| Crystal | Space group | measured | Method | Remark | Calculated band gap [eV] |
|---|---|---|---|---|---|
| PrSF | P4/nmm | optical gap = 2.6 eV (tetragonal, PbFCl type, diffuse reflectance) | HSE | 4f levels left out | 2.08 |
| Ba3SrPa2O9 | P-3m1 | - | HSE | - | 5.29 |
| TlFeSe2 | F222 | TlFeSe2 (C2/m): band gap = 0.68 eV (electrical conductivity vs temperature) | r²SCAN | - | 0.87 |
| Ca6Sn5Si7O30 | P-1 | - | r2SCANh | - | 5.07 |
| MnFeIn2O6 | Pc | - | r²SCAN | - | 0.95 |
| Hf4Zr5N9 | I4/mmm | - | r²SCAN | - | 0.00 |
| KCrSn2O6 | P2/m | - | r2SCAN+U | - | 1.90 |
| BiCrO3 | C2/c | band gap = 2.7 eV (approximate value) | r2SCAN+U | - | 2.01 |